[r²SCAN] BaAg2ZnSi (space group #44): volume per atom = 22.6 A^3/atom